DFT results

Within PBEsol on r²SCAN geometries, Mn_V in hexagonal VN (P-6m2) is found to have a magnetic moment of Mn of 0 μB.
Within RPBE on r²SCAN geometries, interstitial Mn in Ta2AlC (P63/mmc) is found to have a magnetic moment of Mn of 2.03 μB.
Within r²SCAN, Mn migration by the interstitial mechanism in V2AlC (P63/mmc) is found to have a magnetic moment of Mn (in the lowest state) of 2.40 μB, a relaxation volume (in the lowest state) of 14.1 Å³, a shortest Mn-Al distance (in the lowest state) of 2.18 Å and a shortest Mn-V distance (in the lowest state) of 2.45 Å.
Mn diffusion via vacancies in tetragonal MoSi2 (I4/mmm) (on Mo's site, paired with a vacancy of Mo) was studied in optB86b-vdW on r²SCAN geometries, where its magnetic moment of Mn (at the transition state) equals 0 μB.